DFT results

reaction Ru(tmm)(CO)3* → Ru(CO)3* + tmm* on Ru(0001) precovered with 3.8 NH per nm², 1.59 nm² cell, tmm: trimethylenemethane; harmonic transition-state theory on rev-vdW-DF2 (remark: this method missed its lab check on clean surfaces' barriers; an adsorbed state may be short-lived; the barrier may be too high, as the path starts above the reactants' lowest state; DFT didn't follow the whole path; may be too fast, as any rise to the separated fragments isn't counted); log10(k$_{f}$/s⁻¹) at 200 °C 4.1; log10(k$_{f}$/s⁻¹) at 300 °C 5.6; log10(k$_{f}$/s⁻¹) at 400 °C 6.7
the first transition state in the aqueous cleavage of the Mo-O bond of MoO2(OH)-OMoO2OH (a cluster model of MoO3) by HO2⁻ (keeping its O-O bond), 3 further explicit waters, etchant at 1 mol/L, a path on which the metal first binds the new group; at this point: Mo-O forms; B3LYP-D4/C-PCM (remark: the vibrations don't confirm a saddle); length of the Mo–O bond to the leaving group 1.874 angstrom; imaginary frequency magnitude 17 cm⁻¹; length of the partially formed Mo-O bond 3.240 angstrom; ∠(incoming group···central atom–leaving group) 66 degrees
bare W(110) versus amorphous Si3N4 with 4.3 NH2 and 4.3 NH per nm², initial uptake of trichloro(cyclopentadienyl)hafnium after the inhibitor aniline (100 Pa; a full layer wherever it stays), precursor at 10 Pa; transition-state theory on rev-vdW-DF2//r²SCAN+rVV10 (no better than guessing on published processes) (remark: this method missed its lab check on sticking probabilities; first steps on ideal surfaces, not a film's selectivity; one patch of a glass that a learned potential made; the limits are for a further step that takes 1 s or no time; the slab has a lower form; this approach missed its lab check on selectivity; uptake on W(110) may be too high); log10 uptake-rate ratio, W(110) over Si$_{3}$N$_{4}$, at 150 °C (lower bound) 0.1; log10 uptake-rate ratio, W(110) over Si$_{3}$N$_{4}$, at 250 °C (lower bound) 0.4; log10 uptake-rate ratio, W(110) over Si$_{3}$N$_{4}$, at 350 °C (lower bound) 0.6; upper end of the range of log10(rate on W(110) / rate on Si$_{3}$N$_{4}$) for uptake at 150 °C 2.1; upper end of the range of log10(rate on W(110) / rate on Si$_{3}$N$_{4}$) for uptake at 250 °C 3.0; upper end of the range of log10(rate on W(110) / rate on Si$_{3}$N$_{4}$) for uptake at 350 °C 3.6
amorphous 10:1:1 indium-gallium-zinc oxide, O atom (neighbours Ga at 1.86 Å (which has 4 O), In at 2.06 Å (5 O), In at 2.17 Å (3 O); 3.22 Å from the defect) at an O vacancy (charge 0; the missing O was bonded to 3 In; nearest metals In at 1.4 Å, In at 2.1 Å, In at 2.2 Å, In at 3.2 Å and In at 3.6 Å); r²SCAN with half a core hole (remark: such values missed their lab check; a learned potential made the glass); O K-edge XANES onset shift (same atom, with defect minus without) -0.45 eV; O K-edge XANES centroid shift (same atom, with defect minus without) -0.21 eV
hexagonal GaN, nitrogen–gallium divacancy, net spin moment: 2 μB for charge +2, 1 μB for charge +1; DD-r²SCAN; offset ΔQ of the potential energy curve minima for charge states +2 and +1 1.82 amu^½ Å; ΔR$_{max}$ between charge states +2 and +1 0.14 angstrom
NH$_{2}$/NH-terminated a-Si$_{3}$N$_{4}$ (4.3 NH$_{2}$ nm⁻², 4.3 NH nm⁻²), C atom (bonded to 2 H and 2 C; one of 2 alike) of intact adsorbed butanal, adsorbed at an areal density of 0.86/nm²; HSE06 ΔSCF on r²SCAN+rVV10 geometries (remark: not checked against measurements; one small patch, and a learned potential made the glass; the surface is metastable, as it has a lower form; at best metastable, as a reacted form is lower); core-level C 1s binding-energy shift (relative to C bonded to 2 H and 2 C in gaseous butanal, 1.52 and 1.52 Å from its heavy neighbours) -1.33 eV
amorphous In2O3, O atom (of a hydroxyl; neighbours In at 2.10 Å (which has 4 O), In at 2.13 Å (5 O); H at 0.983 Å; 0.98 Å from the defect) at interstitial H (charge +1; as a hydroxyl; nearest metals In at 2.7 Å, In at 2.8 Å, In at 3.1 Å, In at 3.2 Å and In at 3.2 Å), 1 eV broadening, energy scale calibrated to ZnO's measured peak; LAK with a full core hole on r²SCAN geometries (remark: not checked against measurements; a learned potential made the glass; includes a lasting rearrangement of the glass); O K-edge XAS peak cross-section (1st of 3 peaks) 0.70 Mb; σ$_{abs}$ at O K-edge peak 2 of 3 1.46 Mb; σ$_{abs}$ at the 3rd of 3 O K-edge peaks 0.54 Mb
Al$_{2}$PdLi (Fm$\bar{3}$m), crystal structure from r2SCAN; LAK; ρ₀λ figure of merit in the constant-mean-free-path approximation 10.8 ×10⁻¹⁶ Ω m²
gas-phase reaction V(NtBu)(OiPr)3 → V(NtBu)(OH)(OiPr)2 + propene; transition-state theory on r²SCAN-D4//PBE0-D3(BJ) (remark: not checked against measurements); log10 k∞ (s⁻¹) at 200 °C -11.6; log10 k∞ (s⁻¹) at 300 °C -7.1; log10 k∞ (s⁻¹) at 400 °C -3.9
layered hexagonal AlN doped with 4.17 cat% La, held flat, σ = 0, single SQS configuration, Al$_{46}$La$_{2}$N$_{48}$; r²SCAN+rVV10; CN_eff(Al) 4.5; mean bond distance of Al to its bonded neighbours 1.948 angstrom; CN_eff(La) 5.0; mean bond distance of La to its bonded neighbours 2.288 angstrom; CN_eff(N) 4.3; mean bond distance of N to its bonded neighbours 1.949 angstrom
TaSi$_{2}$ (P6$_{2}$22), stoichiometric compound; PBEsol + transition-state theory with r²SCAN vibrations (remark: the same calculation in r2SCAN missed its lab check on diffusion in compounds; a lower path may exist); activation energy for net-transport (non-tracer) diffusion of whole formula units along the c axis at 300 °C 5.57 eV; log10 of the mass-transport (not tracer) diffusion coefficient of whole formula units in cm²/s at 100 °C along the c axis -75.3; log10 of the mass-transport (not tracer) diffusion coefficient of whole formula units in cm²/s at 300 °C along the c axis -49.1; log10 of the mass-transport (not tracer) diffusion coefficient of whole formula units in cm²/s at 400 °C along the c axis -41.8
gas-phase protolysis ScCp3 + HCl → ScCp2Cl + CpH; PBE0-D3(BJ) on a saddle from the learned potential OrbMol-v2 (remark: not checked against measurements; DFT didn't confirm this saddle); E$_{el}$(TS) − ΣE_el(isolated reactants) for the singlet path -3.1 kJ mol⁻¹
gaseous Mg(thd), name: (2,2,6,6-tetramethyl-3,5-heptanedionato)magnesium; ωB97M-V//ωB97X-D3(BJ); cation energy change on optimisation from the neutral molecule's geometry -0.33 eV; ΔE for anion relaxation from the neutral equilibrium structure -0.16 eV
two-atom system of uncharged Nb and Te in free space, different orbitals for different spins, lowest state found; scalar-relativistic r²SCAN; net unpaired electron count at an internuclear distance of 0.35 Å 3; net unpaired electron count at an internuclear distance of 0.4 Å 1; net unpaired electron count at an internuclear distance of 0.45 Å 1; net unpaired electron count at an internuclear distance of 0.5 Å 7; net unpaired electron count at an internuclear distance of 0.6 Å 1; net unpaired electron count at an internuclear distance of 0.7 Å 1
initially bare Cu(110), then modified (added Cl: 2.8 per nm²), recoil ejection of Cl from the surface, kick along the outward normal to the Cl atom, which has 2 Cl-Cu bonds to the surface and is outermost, 0.72 nm² cell at 0 K; r²SCAN+rVV10 on r²SCAN geometries (remark: the same calculation in r2SCAN missed its lab check on differences between elements' cohesive energies); neutral Cl removal energy at frozen geometry 3.88 eV
gas-phase reaction ZnMe(OSiMe3) → ZnMe + OSiMe3; a collision-limit estimate on ωB97M(2)//PBE0-D3(BJ) (remark: not checked against measurements); log10 of an upper bound on the high-pressure rate constant in s⁻¹ at 200 °C -32.9; log10 of an upper bound on the high-pressure rate constant in s⁻¹ at 300 °C -24.1; log10 of an upper bound on the high-pressure rate constant in s⁻¹ at 400 °C -17.8
SiCl$_{3}$I on Si-terminated RhSi(011) in the MnP structure, indexed with b < a < c; optB88-vdW//rev-vdW-DF2 (remark: the same calculation in rev-vdW-DF2 missed its lab check); adsorbate binding energy (negative = attractive) -0.76 eV; formation energy with HCl(g), SiH$_{4}$(g), HI(g) and H$_{2}$(g) as reference species -3.85 eV
amorphous Al$_{2}$O$_{3}$ with 7.2 OH per 100 Å² of surface, reaction Mo(MeCp)(CO)2(NO) → Mo(MeCp)(CO)(NO)* + CO (Mo(MeCp)(CO)2(NO) = dicarbonyl(methylcyclopentadienyl)(nitrosyl)molybdenum) at a full inhibitor layer of aniline (bound by aniline + OH* → C6H6N* + H2O; 4.5 per nm²), less one molecule per cell,, simulation cell cross-section 1.11 nm²; r²SCAN+rVV10 (remark: not checked against measurements; a higher saddle may lie on the way; from a constrained structure, not a true saddle; one patch of a glass that a learned potential made; the constraint may raise the top; the slab has a lower form; the true top may be higher); apparent barrier (transition state vs. separated reactants) 2.89 eV; E$_{a}$ from the adsorbed state 3.53 eV; ΔE‡ shift of the TS level by the inhibitor (inhibited − uninhibited, best site on each) 2.78 eV
isolated Cr atom on suspended pristine graphene; r²SCAN+rVV10 (remark: not checked against measurements; assumes that the spin changes freely); through-plane migration barrier across the sheet from the landing site 7.92 eV
loss of one H atom from adsorbed SiH$_{2}$I$_{2}$ to the surface, forming SiHI$_{2}$* and H*, on Si-terminated WSi$_{2}$(112) in the tetragonal phase; harmonic transition-state theory on RPBE//rev-vdW-DF2 (remark: the reactant is unbound in this method, so this means little); log10(k$_{f}$/s⁻¹) at 200 °C 10.1; log10(k$_{f}$/s⁻¹) at 300 °C 10.5; log10(k$_{f}$/s⁻¹) at 400 °C 10.8
splitting of a free HCS molecule into neutral CS and H fragments; ωB97M-V//ωB97X-D3(BJ) (remark: not checked against measurements); bond dissociation energy (BDE) at 0 K 2.15 eV
Al3Ir (P63/mmc), off-center Cl on Al's site, the 2b Al site; LAK + defect scattering theory (remark: not checked against measurements; the lattice has imaginary phonons in one or more functionals); average residual resistivity per at.% over crystal directions, dilute limit 108 μΩ cm per at.%
amorphous InGaZnO4, Zn atom (bonded to 4 O at 1.87 to 2.14 Å), defect-free, quenched sample 3; r2SCAN meta-GGA (remark: such values missed their lab check; a learned potential made the glass); C_Q(⁶⁷Zn) -26.0 MHz; asymmetry parameter η of the electric field gradient tensor 0.83
gas-phase reaction Hf(NMe2)3(hfac) → Hf(NMe2)3 + hfac, hfac: hexafluoroacetylacetonato; PBE0-D3(BJ); smallest Hf-O interatomic distance to the leaving ligand in the reactant 2.196 angstrom; largest Hf-O separation between the centre and the leaving ligand in the reactant 2.199 angstrom; sum of Wiberg-Mayer bond orders to the leaving ligand 0.82; sum of Bader atomic charges over the leaving ligand in the reactant -0.80 e; D$_{e}$ to unrelaxed fragments 619 kJ mol⁻¹
α-quartz SiO$_{2}$ (P3$_{2}$21), complex formed by a nitrogen dopant on an oxygen site and a nitrogen dopant on an oxygen site, charge -1, spin 1/2, about C1 symmetry, nucleus: Si with 3 O at 1.63 Å and 1 N at 1.67 Å, 1.67 Å from the atom with the most spin; DD-PBE0 on HSE06 geometries (remark: HSE06, which gave the structure, may spread the hole too far); net spin within the atom's Voronoi cell 0.014 electrons
Pca2₁ Hf$_{0.5}$Zr$_{0.5}$O$_{2}$ with 6.25% V on cation sites and 3.12% N on anion sites, 0 GPa, Hf$_{15}$Zr$_{15}$V$_{2}$O$_{62}$N$_{2}$ quasirandom supercell, single configuration, single domain, 1-axis on the long axis, 3-axis on the polarization vector as defined from cubic fluorite; DFT (PBEsol) (remark: not checked against measurements; functionals disagree widely); e$_{33}$ -1.66 C/m²
wurtzite ZnO (P63mc), N on O's site next to a vacancy of O, charge +2, spin 1/2, about Cs symmetry, nucleus: Zn with 3 O at 1.95 to 1.97 Å and 1 N at 2.06 Å, 2.06 Å from the atom with the most spin, mean of 2 alike; PBEsol on HSE06 geometries; C$_{Q}$(⁶⁷Zn) 13.1 MHz; net spin within the atom's Voronoi cell 0.051 electrons
Al(N(CH3)2)3Cl adsorbed on Al-terminated θ-CuAl2(001); rev-vdW-DF2; net charge of the adsorbed species by Bader analysis -1.15 e; adsorbate-induced work function change, one adsorbate per 1.83 nm² -0.34 eV; upper end of the adsorbate's harmonic vibrational spectrum 3047 cm⁻¹
suspended 6-cation-layer-thick TiO$_{2}$ membrane cut parallel to the (112) plane of anatase (I41/amd), 1 O adsorbed as peroxide per 29 Å² cell on each surface; r²SCAN+rVV10 (remark: the same calculation in HSE06 missed its lab check; the k-mesh can miss a band edge); E$_{vac}$ − E$_{VBM}$(bulk) averaged over both surfaces 8.25 eV
PH$_{3}$/monolayer MoS$_{2}$, freestanding, non-dissociative adsorption, θ = 0.72 nm⁻²; r²SCAN+rVV10; deformation energy of the substrate 0.00 eV; distortion energy of the adsorbate, E$_{dist}$,ads 0.00 eV; interaction energy of the deformed adsorbate and surface -0.18 eV; change in nonlocal dispersion energy on adsorption -0.12 eV; adsorption-induced change in zero-point energy 0.03 eV; highest normal-mode wavenumber of the adsorbate in the harmonic approximation 2400 cm⁻¹
H$_{2}$(a) → 2 H(a) over Mo(321) predosed with H to 13.5 atoms/nm², cell cross-section 1.11 nm^2; rev-vdW-DF2 (remark: this method missed its lab check on clean surfaces' barriers); energy barrier for the surface reaction from the adsorbed initial state 0.09 eV; activation energy of the reverse reaction from the separately adsorbed products 0.73 eV; transition-state energy relative to the gas-phase reactant -0.13 eV; change in transition-state energy from the clean surface, with both energies relative to the gas 0.28 eV
AlN(10$\bar{1}$0) surface with each top-layer Al capped by one NH$_{2}$ and each top-layer N by one H, band of the Al-N stretch of NH2 bonded to Al (mixed with the motion of the slab's own bonds; the lower in wavenumber of 2 such; 2 modes per cell) at the reacting site before the step N-H* + MoO2Cl2 → N-MoO2Cl* + HCl, supercell cross-section 0.9 nm²; DFT (PBEsol); average bond length for the stretching mode 1.843 angstrom